{"formula": "Al2B2NP3", "sg": "P3m1, trigonal", "xc": "PET-OMat-S (machine-learned potential)", "V/N [A^3/atom]": 13.6}
{"formula": "Al2TiN3", "sg": "Cmmm", "xc": "r2SCAN+SOC", "DOS near E_F (about ±0.4 eV) [states/eV per atom]": 0.185}